PBEsol predicts that Li2MnCl4 (No. 65) has a bulk modulus of 26 GPa.
MACE-MPA-0+D3(BJ) (machine-learned potential) predicts that CuHg2BS4 (No. 82) has an energy of formation of -0.3 eV per atom.
LAK gives BaSr2CaIr4 (No. 6) (m/n superlattice, m = 1, n = 1) (remark: doubtful: it includes the strain energy of another functional's geometry) an energy of formation of -0.4 eV per atom.
vdW-DF gives BaSrGa6Al2 (No. 99) (m/n superlattice, m = 1, n = 1) (remark: doubtful: it includes the strain energy of another functional's geometry) an energy of formation of -0.4 eV per atom.
MACE-MPA-0 (machine-learned potential) predicts that Y2SnGe (Amm2) (1 + 1 superlattice) has an elastic Debye temperature of 303.9 K.
LDA gives ZrMnCoPb (F-43m) (remark: not the ground state; doubtful: the cells may be in different spin or electronic states, so their differences needn't come from the stated change) a net moment of 0.9 μB per atom.
MACE-MPA-0 (machine-learned potential) gives BaHOBr (No. 186) a volume of 25 Å³ per atom.
PBEsol gives LaGaTeSe (No. 6) (m/n superlattice, m = 4, n = 4) a volume of 26 Å³ per atom.
r2SCAN predicts that WC2 (No. 166) has a calculated band gap of 0.0 eV.
EAM (force field) gives Ag4PtAu (No. 164) (m/n superlattice, m = 4, n = 4) a volume of 16 Å³ per atom.
PBEsol+DMFT gives TiNi2Pt2 (No. 13) (m/n superlattice, m = 2, n = 2) a largest lasting moment of a d shell in the paramagnet of 0.428 μB, a largest instantaneous moment of a d shell of 1.631 μB and a mass enhancement of the quasiparticles of 1.726.
PET-MAD-S 1.6 (machine-learned potential) predicts that LaYIr2As2 (No. 44) (m/n superlattice, m = 1, n = 1) has an energy of formation of -1.1 eV per atom.
PBEsol gives Y2Hf4C3N3 (No. 10) (m/n superlattice, m = 1, n = 1) a volume of 13 Å³ per atom.
r2SCAN predicts that FeCoNi2 (P4/mmm) has a density of states within about 0.4 eV of the Fermi level of 0.583 states/eV per atom, a spin polarisation near the Fermi level of -55.55 % and a largest spin moment on one atom of 3.009 μB.
r2SCAN gives Cu2As2SeS (P21/c) (2 + 2 superlattice) a mean distance from S to its 4 nearest neighbours of 2.278 Å and a mean distance from Se to its 4 nearest neighbours of 2.404 Å.
r2SCAN predicts that SrLaLiSTe2 (No. 63) has an energy of formation of -1.9 eV per atom.
mTASK gives Mg2C (magnesium methanide) (No. 225) a calculated band gap of 1.4 eV.
PBEsol predicts that Y2Co3Ru3Ni4 (No. 191) (m/n superlattice, m = 2, n = 2) has an energy of formation of -0.1 eV per atom.
r²SCAN+D3(BJ) gives a two-dimensional crystal of TaNbCSe2 (remark: doubtful) a density of states within about 0.2 eV of the Fermi level of 0.227 states/eV per atom.
r²SCAN+D3(BJ) gives a sheet of ZnSnO3 (two layers, parallel, O over Zn) a calculated band gap of 0.0 eV.
PBEsol gives Li2YAg (No. 216) a density of states within about 0.4 eV of the Fermi level of 0.940 states/eV per atom.
TM gives AgCu6In (No. 187) (remark: doubtful: it includes the strain energy of another functional's geometry) an energy of formation of 0.0 eV per atom.
LDA predicts that Pd5Sn (No. 65) has an energy of formation of -0.4 eV per atom.
WC gives Al3Ga3N3P2As (P1) (2 + 2 superlattice) a density of states within about 0.4 eV of the Fermi level of 0.037 states/eV per atom.